Simulation summary

Calculations on tetradymite-type Sb2Te2Se (R-3m) with r²SCAN yield a net spin moment of 0.0 Bohr magnetons per atom. Calculations on La3Al2CrO9 (C2) with r²SCAN yield a ρ of 6.60 g/cm^3, a signed distance to the hull of all other phases (positive above) of 7 meV per atom and an E_coh of 6.67 eV/atom. Calculations on NiPdAl2 (P4/mmm) with r²SCAN yield a bulk modulus B of 174 GPa. With r²SCANh, we obtain for Ta3Ru2O10 (P4_2/mnm) a computed band-gap energy of 0.9 eV. Calculations on the (01-12) face of In2Ni2Ge (P-3m1) (without spin polarization) with r²SCAN yield a work function φ of 4.5 eV. With r²SCAN, we obtain for SnTiRh2 (Fm-3m) a volume of 16 Å3/atom. Calculations on ScGe2Te2 (R-3m) with GGA-PBEsol yield a shear modulus of 18 GPa and an E of 45 GPa. With r²SCAN+rVV10, we obtain for Mg2Ba2As2S (R-3m) a bulk modulus B of 49 GPa. With r²SCAN, we obtain for Ti4ZnLiO8 (F-43m) a ρ of 4.36 g/cm^3, a signed distance to the hull of all other phases (positive above) of 65 meV per atom, an E_coh of 6.09 eV/atom and a total DOS at the Fermi energy of 0.46 per eV per atom. With r²SCAN, we obtain for Nb3Ta2BaRbO9 (P4mm) a ρ of 7.94 g/cm^3, a signed distance to the hull of all other phases (positive above) of 10 meV per atom, an E_coh of 6.70 eV/atom and a total DOS at the Fermi energy of 0.20 per eV per atom. Calculations on AlB2 (P6/mmm) with GGA-PBEsol yield a shear modulus of 124 GPa and an E of 305 GPa. Measurements on it find a Young's modulus of 500 GPa (platelet). Calculations on BiSbTe3 (P3m1) with r²SCAN+rVV10 yield a shear modulus of 15 GPa and an E of 39 GPa.